[r²SCAN+rVV10] AlMe3 adsorbed on Ge(100)-(2×1), with one Cl on each dimer atom, coverage 0.78 per nm², intact (remark: not checked against measurements; at best metastable, as a reacted form is lower in r2SCAN+rVV10): adsorption energy relative to half a TMA dimer in the gas phase = 0.16 eV
[r²SCAN+rVV10 on rescaled rev-vdW-DF2 geometries] atomic O on the Si-terminated C54-TiSi2(111) surface, axes a < b < c, 1.5 O atoms/nm², most stable site (remark: the same calculation in rev-vdW-DF2 missed its lab check on pure metals; the clean surface is partly reconstructed): oxygen chemisorption energy (gas reference: H2O minus H2, exothermic negative) = -1.17 eV
[HSE06-D3(BJ)//r²SCAN+rVV10] GaN(0001)-(2×2):H with N adatoms, reaction GaCl(g) → GaCl* (adsorption of a growth species), lateral cell area of 1.05 nm² (remark: not checked against measurements; a bond of the slab itself opens): energy of adsorption (negative when energetically favourable) = -1.84 eV
[ωB97M-V//r²SCAN+rVV10] AlMe3 adsorbed on bare monoclinic HfO2(001), molecular adsorbate, areal density 0.95 nm⁻² (remark: not checked against measurements; the surface is metastable, as it has a lower form; at best metastable, as a reacted form is lower in r2SCAN+rVV10): adsorption energy relative to half a TMA dimer in the gas phase = -1.95 eV
[HSE06-D3(BJ) on r²SCAN+rVV10 geometries] single Ar atom on freestanding pristine 1L h-BN (remark: r2SCAN+rVV10 missed its lab check on the few such cases measured): adsorption energy E_ads in the physisorbed state (negative when bound) = -0.093 eV
[r²SCAN+rVV10] clean AlN(0001)-(2×2) with Al adatoms, reaction GaCH3(g) → GaCH3* (adsorption of a growth species), lateral cell area of 1.00 nm² (remark: not checked against measurements; includes a rearrangement of the surface): energy of adsorption (negative when energetically favourable) = -2.92 eV
[ωB97M-V//r²SCAN+rVV10] AlCl3 adsorbed on α-cristobalite SiO2(101) with 4.9 single silanols per nm², coverage 0.61 per nm², intact (remark: the same calculation in r2SCAN+rVV10 missed its lab check): E(adsorbate/surface) − E(surface) − ½E(Al2Cl6) = -1.00 eV
[ωB97M-V//r²SCAN+rVV10] adsorbate-free GaP(001) in the 2×4 mixed-dimer structure, reaction As2(g) → As2* (adsorption of a growth species), lateral cell area of 2.36 nm² (remark: not checked against measurements; a bond of the slab itself opens): energy of adsorption (negative when energetically favourable) = -3.77 eV
[RPBE-D3//r²SCAN+rVV10] AlMe2Cl adsorbed on hydroxylated monoclinic ZrO2(001), with 7.5 bridging OH per nm², molecular adsorbate, areal density 0.93 nm⁻² (remark: not checked against measurements): adsorption energy relative to half a free dimethylaluminum chloride molecule, [AlMe2Cl]2 = -1.14 eV
[BEEF-vdW on rescaled rev-vdW-DF2 geometries] C* on Al/Sc-terminated Al3Sc(111), most favorable site, 1.1 C atoms nm⁻² (remark: the same calculation in rev-vdW-DF2 missed its lab check on pure metals): ΔE_ads(C) vs. CH4(g) − 2 H2(g) (< 0 exothermic) = 1.95 eV
[HSE06-D3//r²SCAN+rVV10] AlMe2Cl adsorbed on bare diamond(100), with symmetric dimers (2×1), molecular adsorbate, areal density 0.99 nm⁻² (remark: the same calculation in r2SCAN+rVV10 missed its lab check; partly dissociated, with a bond stretched by over 18%; at best metastable, as a reacted form is lower in r2SCAN+rVV10): adsorption energy relative to half a free dimethylaluminum chloride molecule, [AlMe2Cl]2 = -0.89 eV
[rev-vdW-DF2//r²SCAN+rVV10] (111)A-oriented GaAs with a clean 2×2 surface, reaction As2(g) → As2* (adsorption of a growth species), lateral cell area of 1.66 nm² (remark: not checked against measurements; includes a rearrangement of the surface): energy of adsorption (negative when energetically favourable) = -0.91 eV
[HSE06-D3//r²SCAN+rVV10] AlCl3 adsorbed on bare α-Al2O3(0001), coverage 0.73 per nm², intact (remark: not checked against measurements): E(adsorbate/surface) − E(surface) − ½E(Al2Cl6) = -5.16 eV
[RPBE-D3(0) on r²SCAN+rVV10 geometries] single CO molecule on freestanding monolayer h-BN with a pore formed by removing one N atom and its three neighbors and replacing the 6 edge atoms with O (remark: r2SCAN+rVV10 missed its lab check on the few such cases measured): adsorption energy E_ads in the physisorbed state (negative when bound) = -0.150 eV
[RPBE-D3//r²SCAN+rVV10] AlCl3 adsorbed on Si(100)-(2×1), with one F on each dimer atom, coverage 0.85 per nm², intact (remark: not checked against measurements; at best metastable, as a reacted form is lower in r2SCAN+rVV10): E(adsorbate/surface) − E(surface) − ½E(Al2Cl6) = -0.04 eV
[RPBE-D3(0) on r²SCAN+rVV10 geometries] one HF molecule on free-standing monolayer 1H-MoS2 with one Mo vacancy (remark: r2SCAN+rVV10 missed its lab check on the few such cases measured): adsorption energy E_ads in the physisorbed state (negative when bound) = -0.260 eV
[r²SCAN+rVV10] bare Ir(111) with adsorbed AlMe2Cl, molecular adsorbate, areal density 0.98 nm⁻² (remark: this method missed its lab check; partly dissociated, with a bond stretched by over 18%): adsorption energy relative to half a free dimethylaluminum chloride molecule, [AlMe2Cl]2 = -1.72 eV
[RPBE-D3//r²SCAN+rVV10] AlCl3 on fluorinated cubic bixbyite Y2O3(111) with F_br at 3.1 nm⁻², molecular adsorbate, areal density 0.52 nm⁻² (remark: not checked against measurements): E(adsorbate/surface) − E(surface) − ½E(Al2Cl6) = -2.40 eV
[r²SCAN+rVV10] AlMe3 adsorbed on a free monolayer of WSe2, coverage 0.66 per nm², intact (remark: not checked against measurements): adsorption energy relative to half a TMA dimer in the gas phase = 0.02 eV
[r²SCAN+rVV10] AlMe2Cl adsorbed on bare Cu(111), coverage 1.14 per nm², intact (remark: this method missed its lab check): adsorption energy relative to half a free dimethylaluminum chloride molecule, [AlMe2Cl]2 = -0.60 eV
[rev-vdW-DF2] N adatom on the Si-terminated IrSi(011) surface, axes b < a < c, 1.3 N atoms/nm², most stable site (remark: this method missed its lab check on pure metals): nitrogen adsorption energy ΔE_ads referenced to NH3(g) − 3/2 H2(g) (negative values are exothermic) = 1.46 eV
[rev-vdW-DF2] AlMe2Cl adsorbed on bare θ-TaN(0001), ending in Ta, molecular adsorbate, areal density 1.12 nm⁻² (remark: the same calculation in r2SCAN+rVV10 missed its lab check; the surface is metastable, as it has a lower form; at best metastable, as a reacted form is lower in r2SCAN+rVV10): adsorption energy relative to half a free dimethylaluminum chloride molecule, [AlMe2Cl]2 = -1.61 eV
[vdW-DF2] trimethylaluminium on clean Ru(10-10), molecular adsorbate, areal density 1.09 nm⁻² (remark: the same calculation in r2SCAN+rVV10 missed its lab check; partly dissociated, with a bond stretched by over 18%; at best metastable, as a reacted form is lower in r2SCAN+rVV10): adsorption energy relative to half a TMA dimer in the gas phase = -1.15 eV
[rev-vdW-DF2] N* on Al/Ni-terminated NiAl(110), most favorable site, 1.4 N atoms nm⁻² (remark: this method missed its lab check on pure metals): nitrogen adsorption energy ΔE_ads referenced to NH3(g) − 3/2 H2(g) (negative values are exothermic) = 0.46 eV
[BEEF-vdW on rescaled rev-vdW-DF2 geometries] atomic H on the Ni-terminated δ-Ni2Si(100) surface, axes b < a < c, 1.9 H atoms/nm², most stable site (remark: the same calculation in rev-vdW-DF2 missed its lab check on pure metals; the clean slab may be magnetic): adsorption energy of H relative to ½ H2(g) (negative = exothermic) = -0.13 eV
[rev-vdW-DF2 on r²SCAN+rVV10 geometries] one HF molecule on free-standing monolayer 1H-WS2 with two S vacancies, one in each face and as close as they can be (remark: r2SCAN+rVV10 missed its lab check on the few such cases measured; the molecule can also react with the sheet): adsorption energy E_ads in the physisorbed state (negative when bound) = -0.234 eV
[HSE06-D3//r²SCAN+rVV10] AlMe2Cl adsorbed on bare anatase TiO2(001), molecular adsorbate, areal density 0.78 nm⁻² (remark: not checked against measurements; the real surface's reconstruction is left out; at best metastable, as a reacted form is lower in r2SCAN+rVV10): adsorption energy relative to half a free dimethylaluminum chloride molecule, [AlMe2Cl]2 = -2.64 eV
[r²SCAN+rVV10] one He atom on free-standing monolayer 1H-MoS2 with two S vacancies, one in each face and as close as they can be (remark: r2SCAN+rVV10 missed its lab check on the few such cases measured): adsorption energy E_ads in the physisorbed state (negative when bound) = -0.021 eV
[RPBE-D3//r²SCAN+rVV10] AlMe2Cl adsorbed on β-Si3N4(0001) with 6.0 OH and 6.0 NH per nm², molecular adsorbate, areal density 0.67 nm⁻² (remark: not checked against measurements; the surface is metastable, as it has a lower form; a bond of the surface opens): adsorption energy relative to half a free dimethylaluminum chloride molecule, [AlMe2Cl]2 = -0.75 eV
[r²SCAN+rVV10] AlMe2Cl adsorbed on Si0.5Ge0.5(100), with OH on each dimer's Si and H on its Ge, on alternate sides of the row, molecular adsorbate, areal density 0.82 nm⁻² (remark: not checked against measurements; one random arrangement of the alloy): adsorption energy relative to half a free dimethylaluminum chloride molecule, [AlMe2Cl]2 = -0.88 eV
[r²SCAN+rVV10 on rescaled rev-vdW-DF2 geometries] F adatom on the Si-terminated CoSi2(111) surface, most favorable site, 2.0 F atoms nm⁻² (remark: the same calculation in rev-vdW-DF2 missed its lab check on pure metals; the thin clean slab is slightly more stable with its upper planes slid): adsorption energy (F taken from gaseous HF minus ½ H2, negative if exothermic) = -1.26 eV
[r²SCAN+rVV10 on rescaled rev-vdW-DF2 geometries] Si adatom on the Al-terminated RuAl(100) surface, most favorable site, 1.4 Si atoms nm⁻² (remark: the same calculation in rev-vdW-DF2 missed its lab check on pure metals): adsorption energy (Si taken from solid Si, negative if exothermic) = 0.21 eV